At the r2SCAN+rVV10//rev-vdW-DF2 level, cyclo[CH2CH2CH2CHCHCH]* → chd* + H* on Pt(111) (chd: 1,3-cyclohexadiene) (remark: not checked against measurements) shows a reaction energy (each species adsorbed separately) of -0.30 eV.
According to rev-vdW-DF2, the reaction Ru(CH2CHCHCH2)(PhEt)* → Ru(CH2CHCCH2)(PhEt)* + H* on Ru(10-15) precovered with 1.2 PhEt per nm² (1.69 nm² cell, PhEt: ethylbenzene) (remark: this method missed its lab check on clean surfaces' barriers; an adsorbate's ring lies on the surface, and has nearly left its metal) has an activation barrier from the adsorbed reactant of 0.68 eV.
At the r2SCAN+rVV10 level, a bilayer of WSiGeN4 (N-Si-N-W-N-Ge-N from the bottom) on WSi2N4 sliding from AbBcBbA BcCaCcB to AbBcBbA CaAbAaC stacking (sites lettered from the bottom, anions in capitals, strained to a common lattice) (remark: not checked against measurements) shows a lattice constant of 2.919 Å, a biaxial strain of the WSi2N4 layer of 0.82 %, a biaxial strain of the WSiGeN4 (N-Si-N-W-N-Ge-N from the bottom) layer of -0.88 %, a magnitude of the electrostatic potential step across a lone WSiGeN4 layer on this lattice of 0.553 V, a change in the electrostatic potential step (vacuum above minus below) of -287.7 mV and a switchable 2D polarization (half the magnitude of the change in the vertical dipole per area) of 1.274 pC/m.
At the r2SCAN on r2SCAN+rVV10 geometries level, an isolated AlN(0001) slab of 7 cation planes built from the P6_3mc wurtzite phase (2×2 cell, 3 pairs of OH⁻ (+ face) and H⁺ (− face), 1 Al → Sc per 33 Å² cell, dopants mid-film in the middle layers) (remark: not checked against measurements) shows a solution energy (taking up rock-salt ScN and giving off wurtzite AlN) of 1.436 eV per Sc.